Simulation summary

Calculations on the gas-phase reaction BEtCl2 → BEtCl + Cl with ωB97M-V//PBE0-D3(BJ) (remark: not checked against measurements) yield a bond dissociation enthalpy at 298 K of 517.5 kJ/mol, a Gibbs energy of reaction at 298 K and 1 bar of 475 kJ/mol, a Gibbs energy of reaction at 500 K and 1 bar of 447 kJ/mol and a Gibbs energy of reaction at 700 K and 1 bar of 418 kJ/mol.